Calculated properties

formula; space group; case; functional; calculated electronic band gap [eV]; lab value
Li4CdN2; #166; -; DFT (PBEsol); 0.59; -
Na2RbRhCl6; R3; -; hybrid DFT (HSE06); 3.63; -
ScZnAsO; P4/nmm; -; DD-PBE0; 0.93; -
W3V; #65; -; DFT-LDA; 0.00; -
ordered Sr0.5Ca0.5Cl2; #65; -; DFT (PBEsol); 5.26; -
SrTa2O6; C2/m; -; DFT (r2SCAN); 4.70; SrTa2O6 (phase not stated): band gap = 4.4 eV (powder)
NaCl-type GaN; -; ε = +2% along [001], all other strain components zero; hybrid DFT (HSE06); 1.64; unstrained GaN (hexagonal, P63mc): band gap = 3.5 eV (0 K)
ordered Mg0.2Cd0.4Zn0.4Te; #44; -; HISS; 2.34; -
HOF; P212121; at 1 GPa; DD-RSH-CAM; 11.86; -
CaBe2PAs; I4mm; on the lattice of SrBe2PAs; hybrid DFT (HSE06); 1.38; -
HfRuIrAl; #216; -; PBEsol+DMFT; 0.00; -
ordered CaCu2Se0.5S1.5; #8; -; hybrid DFT (HSE06); 2.18; -
ordered Mg0.75Hg0.25O; #156; -; DFT (PBEsol); 0.23; -
HgSiTe; #31; -; DFT (r2SCAN); 0.00; -
ordered CaZnS1.25Se0.75; #156; -; r2SCANh; 2.43; -
In7P4Sb3; R3m; -; hybrid DFT (HSE06); 0.00; -
TiCuZnGa; #47; -; HSE12s; 0.00; -
δ′-Ti2N; -; +2% (001) biaxial strain; HSE12s; 0.00; -
Ti6MoSn; #200; -; hybrid DFT (HSE06); 0.00; -
LiCa2PSe; #123; -1.5% (001) biaxial strain; hybrid DFT (HSE06); 2.07; -
Ru6Ge2Si; #174; constrained to the Pd6Ge2Si lattice; hybrid DFT (HSE06); 0.00; -
BiAs3S6; #11; -; M06-HF; 5.21; -
PdRhIn2; #225; -; PBEsol+DMFT; 0.00; -
AlSb; #194; -1% (0001) biaxial strain; hybrid DFT (HSE06); 0.00; unstrained AlSb (F-43m): band gap = 1.63 eV (300 K, bulk)
HgCd2STe2; #5; -; r2SCAN0; 1.73; -
AuCuAl2Se4; #82; -; r2SCAN0; 2.66; -
YNi; Pm-3m; -; MS-B86bl; 0.00; -
Sc2PN; P4/mmm; at 4.5 GPa; rVV10; 0.00; -
Cs2KMoBrF5; #107; +3% (001) biaxial strain; M08-HX; 5.80; -
MgY2ScP; #123; -; SCAN+rVV10; 0.00; -
TiO3; #194; -; SCAN; 0.00; -
AgMg2AlTe4; #121; at a pressure of 1.5 GPa; OFR2; 2.15; -